At the DFT-PBEsol level, Ta substituting for Zr in Zr4PtGa in I422 (1 in 16) shows an electronic density of states near the Fermi level (within about 0.4 eV) of 1.042 states/eV per atom.